Computed values

| Compound | Symmetry | Case | Theory | Remark | Result |
|---|---|---|---|---|---|
| ErH₃O₃ | P6₃/m | - | DFT-HSE06 | not the ground state | total magnetic moment per atom 0.43 Bohr magnetons per atom |
| HfZrCN | I4̄m2 | boron atom occupying a carbon lattice site, 1 in 8 | DFT-PBEsol | - | energy of substitution 0.80 eV |
| TaRuFeAl | F4̄3m | - | rMS-RPBEl | - | electron effective mass 0.21 m0 |
| AgCuAlInTe₄ | I4̄ | - | rSCAN | doubtful: it includes the strain energy of another functional's geometry | mixing energy relative to AgCuAl₂Te₄ and AgCuIn₂Te₄ in the I4̄2m structure -2.795 meV per atom |